formula; space group; method; r²SCAN energy gap without spin-orbit interaction [eV]
trigonal In2TiF6; P-3m1, no. 164; r2SCAN meta-GGA; 2.70